O vacancy decorated with NH near the interface of amorphous SiO2 on amorphous InGaZnO4, 1.3 Å into the amorphous InGaZnO4 from interface 1 by HISS (remark: one site in one model; the passivant doesn't stay bonded at the defect; includes a wider rearrangement of the stack; an unsure charge correction; the same calculation in HSE06 missed its lab check) → transition level above valence band of amorphous InGaZnO4 (+4/+3) 1.07 eV